DFT results

Calculations on HfV2S4Se2 (#164) (on the lattice of HfZr2S4Se2) with rVV10 yield an average DOS within approximately ±0.2 eV of the Fermi level of 0.745 states/eV per atom, a spin polarisation of the electronic states near the Fermi level of 83.95 % and a maximum local spin moment of 1.349 μ_B.

Calculations on Ta3InC (#63) with vdW-DF yield an average DOS within approximately ±0.2 eV of the Fermi level of 0.411 states/eV per atom.

Calculations on Ta3Ti3N4 (P4mm) with HSE06 yield an average DOS within approximately ±0.2 eV of the Fermi level of 0.422 states/eV per atom.

With r2SCAN+rVV10, we obtain for Y3Ru2Ni (P4/mmm) an average DOS within approximately ±0.2 eV of the Fermi level of 0.366 states/eV per atom.